Calculated properties

Task: estimate the r2SCAN-L result for the (001) surface of KGaH₂ (Cmcm, #63) (9.0 Å thick layer).
Answer: ionization potential (IP) 2.92 eV

Q: What does HSE06 give for Sc₈SnGe₃N₂ (Amm2, #38) (remark: doubtful: it includes the strain energy of another functional's geometry)?
A: The ΔH_f is -1.17 eV atom⁻¹.

Task: estimate the r2SCAN result for Ni replacing Si in Cu₂ZnSiSe₄ (Pmn2₁, #31) (sublattice concentration 1/4).
Answer: energy of substitution 1.12 eV

Q: What does SevenNet-l3i5 (machine-learned potential) give for GaAl7Sb4As4 (Pmm2)?
A: The ΔH_f is -0.29 eV atom⁻¹.

Task: estimate the r2SCAN-L result for a neutral Sn vacancy (next to 4 S and 2 Se) in TiSnS2Se2 (Cm) (36-atom cell).
Answer: electronic DOS in a window of about ±0.4 eV centered on the Fermi energy 0.209 states/eV per atom

Task: estimate the PET-OMat-S (machine-learned potential) result for the (110) surface of VNi (P4/mmm, #123) (10.6 Å thick layer).
Answer: γ_surf 2.69 J/m²

Q: What does HSE06 give for RuB (I41md)?
A: The computed bandgap is 0.00 eV.

Task: estimate the PBEsol result for TaNb₃Rh₁₂ (Im3̄m, #229).
Answer: volume per atom 14.2 Å^3/atom